DFT results

Compound  Space group  Case  Method  Remark  Minimum eigenvalue of ΔPij = Pij(saddle) − ⟨Pij(ground state)⟩, averaged over orientations, P being the elastic dipole tensor (positive for expansion) [eV]  Intermediate principal component of the activation elastic dipole, saddle point minus orientation-averaged ground state (positive if it expands the crystal) [eV]  max. principal value of the migration dipole tensor, transition state minus orientational average of the ground state (> 0 for expansion) [eV]
hexagonal La2O3  P-3m1  Zr migration by the interstitial mechanism, path: the lowest for long-range travel within one plane, charge +4  HSE06  not checked against measurements  -0.9  7.0  9.2